formula, symmetry, system, method, energy relative to the unstrained structure [meV per atom], shear stress τ [GPa]
Bi7AsSe4, #156, strained +1.5% in shear between [1-100] and [0001], GFN1-xTB (tight binding), -2.510, -1.012